Task: estimate the SevenNet-l3i5 (machine-learned potential) result for Ba2Nb2O7 (C2/m).
Answer: volume per atom 21 Å³ per atom